Calculated properties

At the PBEsol level, diffusion of the interstitial O along the (211) twin boundary in C11b MoSi2 (remark: not checked against measurements) shows a segregation energy from the same defect in bulk MoSi2 (negative if bound) of -1.87 eV.